formula	case	functional	result
pre-reactive complex for the protonolysis reaction MoCl5 + PH3 → Mo(PH2)Cl4 + HCl in the gas phase	2S+1 = 2	ωB97X-D3(BJ)	H–Cl distance (bond formed in the reaction) 3.01 Å; MBO of the H–Cl bond that forms in the reaction 0.00
pre-reactive complex for the protonolysis reaction RhClI2 + HI → RhI3 + HCl in the gas phase	singlet spin state	ωB97X-D3(BJ)	H–Cl distance (bond formed in the reaction) 2.86 Å; MBO of the H–Cl bond that forms in the reaction 0.00
gas-phase TS for protolytic formation of MoO2(OH)2 from MoO2(OH)Cl and H2O with release of HCl	on the singlet potential energy surface	ωB97X-D3(BJ)	d(H–Cl) of the forming bond 1.50 Å; MBO(H···Cl) for the bond being formed 0.57